{"compound": "tetragonal Ti9ZnBi2", "space_group": "P4/mmm", "method": "r2SCAN", "energy of formation [eV per atom]": -0.11}